Computed values

With r²SCAN, we obtain for a sheet of Ga2TeSe (remark: doubtful) an ionisation energy of 5.76 eV.
Calculations on a free-standing 2D crystal of ordered PbSe0.5Te0.5 with HSE06 yield an ionisation energy of 4.63 eV.